With HSE06 on r²SCAN geometries, we obtain for an additional molybdenum atom in the amorphous ZrSiO$_{4}$ matrix (charge +2, Fermi level at mid-gap, mean over cells' lowest sites) (remark: not checked against measurements; a learned potential made the glass) a solution energy relative to a free molybdenum atom of -4.44 eV.
Calculations on the point defect Au$_{Rh}$ in rhodium monosilicide in Pnma, no. 62 (rich limits set by the pure elements or spontaneous vacancies, ignoring other compounds) with r2SCAN meta-GGA (remark: not checked against measurements) yield an Au impurity formation energy in the Rh-rich limit, referenced to bulk Au of 1.78 eV and an Au impurity formation energy in the Si-rich limit, referenced to bulk Au of 0.09 eV.